Computed values

Calculations on NbW2CrAs2 (No. 99) with PET-OMat-S (machine-learned potential) yield a bulk modulus of 156 GPa. Calculations on 3R-MoSSe (R3m) with PBE+D3(BJ) yield a bulk modulus of 60 GPa. Calculations on HfZrAlAsTe2 (No. 115) (2 + 2 superlattice) with PET-OMat-S (machine-learned potential) yield a bulk modulus of 84 GPa. With PET-MAD-S 1.6+D3(BJ) (machine-learned potential), we obtain for In4P2SbAs (P-4m2) (1 + 1 superlattice) a bulk modulus of 58 GPa.